Calculated properties

At the hybrid DFT (HSE06) level, BiO₆Tb₃ (space group Ia-3, No. 206) shows a volume of 15.6 Å³ per atom.
According to the study of doping limits (r²SCAN, against HSE06's band edges), ordered Ga₀.₇₅Al₀.₂₅N (space group Pmn2₁, No. 31) has a p-type doping limit above the valence-band top of 0.27 eV and a n-type doping limit below the conduction-band bottom of -0.82 eV.